DFT results

DFT-PBE run on Ru Σ7(21-30) with B and Y finished: solute segregation energy = -2.32 eV per solute, segregation energy E_seg of the most weakly bound solute atom = -1.32 eV, excess volume per GB area ΔV/A = 1.14 Å